formula & case & theory & remark & result \\
\hline
Pca2_1 ZrO₂ (011) slab in vacuum (8 cation layers) & polarization along c, per 38 Å² cell: 2 H₂O on each side, 1 H⁺ removed from the positive side and added to the negative side & r2SCAN+rVV10 & not checked against measurements & ⟨d(M–H₂O)⟩ for H₂O bound to 1 cation on the P− face 2.33 Å; mean net charge from Bader analysis of H₂O with 1 cation neighbour on the polarisation's negative face 0.02 e \\
Pca2_1 Hf₀.₅Zr₀.₅O₂ (100) slab in vacuum (6 cation layers) & polarization along the c axis, alternating Hf/Zr layers, coverage of 2 H₂O per 26 Å² on each surface & r2SCAN+rVV10 & not checked against measurements & d_avg(H₂O–cation) for 1-coordinate H₂O at the positive polar surface 2.31 Å; mean Bader charge of H₂O ligands bound to 1 cation on the face at the positive end of the polarization 0.02 e \\
freestanding MgO thin film with (100) surfaces and 8 cation layers derived from the Fm-3m rocksalt structure & 2×2 in-plane cell, uptake of 4 H₂O per face per 35 Å² & r2SCAN+rVV10 & not checked against measurements & mean surface M–(μ_1-H₂O) distance 2.20 Å; average Bader charge on surface H₂O species coordinated to 1 metal atom -0.04 e \\
free-standing (1̄01) slab of monoclinic (P21/c) HfO₂ with 8 cation layers & H₂O adsorbed on both faces, 2 per 35 Å² on each & r2SCAN+rVV10 & not checked against measurements & mean surface M–(μ_1-H₂O) distance 2.25 Å; average Bader charge on surface H₂O species coordinated to 1 metal atom 0.02 e \\
a free-standing (11-20) film of 10 cation layers cut from wurtzite (P63mc) ZnO & with 2 H2O taken up on each face per 29 Å² cell & r2SCAN+rVV10 & not checked against measurements; sensitive to the arrangement of H & average bond distance d_avg on the higher-vacuum-level face for H₂O coordinated by 1 cation 2.02 Å; average partial charge (Bader) on H₂O attached to 1 cation on the face where the vacuum level is higher 0.01 e \\